{"compound": "HfGe₂MoTe₃O₂F₁₆", "space_group": "C2", "system": "point defect V_Te (q = 0), Te-rich", "method": "r2SCAN+rVV10", "E_form [eV]": 1.7}
{"compound": "Cu2SnSeS2", "space_group": "Cmc21", "system": "neutral Cu vacancy, Cu-rich", "method": "DFT-r2SCAN", "E_form [eV]": 0.6}
{"compound": "Mg₁₂GeAs₃N₄", "space_group": "Im-3m", "system": "point defect V_N (q = 0), N-rich", "method": "DFT-r2SCAN", "E_form [eV]": 2.1}
{"compound": "Sr₄LaAsSe₄", "space_group": "I4/m", "system": "point defect V_Se (q = 0), Se-rich", "method": "r2SCAN+rVV10", "E_form [eV]": 5.2}
{"compound": "thallium iridate (Tl₂Ir₂O₇)", "space_group": "Imma", "system": "point defect V_O (q = 0), O-rich", "method": "DFT-r2SCAN", "E_form [eV]": 2.1}
{"compound": "MnHfO₃", "space_group": "R3c", "system": "point defect V_O (q = 0), O-rich", "method": "r2SCAN+U", "E_form [eV]": 6.7}
{"compound": "La2IrSi3", "space_group": "Fmmm", "system": "neutral La vacancy, La-rich", "method": "r2SCAN+rVV10", "E_form [eV]": 5.2}
{"compound": "Cu₂Cd₂Zn₂GeS₇", "space_group": "Imm2", "system": "point defect V_Cd (q = 0), Cd-rich", "method": "DFT-r2SCAN", "E_form [eV]": 3.0}
{"compound": "CuIn₃Se₅", "space_group": "P1", "system": "point defect V_Cu (q = 0), Cu-rich", "method": "r2SCAN+rVV10", "E_form [eV]": 0.8}
{"compound": "SrTiN₂", "space_group": "P4/nmm", "system": "point defect V_N (q = 0), N-rich", "method": "DFT-r2SCAN", "E_form [eV]": 2.9}
{"compound": "YTa₃N₆", "space_group": "P2₁/m", "system": "point defect V_Ta (q = 0), Ta-rich", "method": "DFT-r2SCAN", "E_form [eV]": 7.3}
{"compound": "Ca₄Sc₇HfZr₄AsS₂₃", "space_group": "P1", "system": "point defect V_S (q = 0), S-rich", "method": "r2SCAN+rVV10", "E_form [eV]": 4.0}
{"compound": "Hf₃Pt₃In₂Sb", "space_group": "Imm2", "system": "point defect V_In (q = 0), In-rich", "method": "DFT-PBEsol", "E_form [eV]": 3.0}
{"compound": "La2PdGe", "space_group": "P21/m", "system": "neutral Pd vacancy, Pd-rich", "method": "DFT-r2SCAN", "E_form [eV]": 1.8}
{"compound": "LiBiSe₂", "space_group": "R-3m", "system": "point defect V_Bi (q = 0), Bi-rich", "method": "r2SCAN+rVV10", "E_form [eV]": 3.1}
{"compound": "Lu₇ScHf₆N₁₄", "space_group": "R-3", "system": "point defect V_N (q = 0), N-rich", "method": "DFT-r2SCAN", "E_form [eV]": 4.6}